Crystal  Symmetry  Theory  Result
Be2GaPN4  Pnma, no. 62  r2SCAN, without spin-orbit coupling, over all directions  mean electron effective mass 0.42 electron masses
Zr3PS4  R-3m  r²SCAN  density 3.98 g/cm³; energy above competing phases 19 meV/atom; cohesive energy 5.75 eV/atom; states at Fermi level 0.22 per eV per atom
C51O  R3, no. 146  HSE06  computed band gap 1.67 eV
La2N3H3  C2/m, no. 12  r²SCAN  density 4.60 g/cm³; energy above competing phases -47 meV/atom; cohesive energy 4.64 eV/atom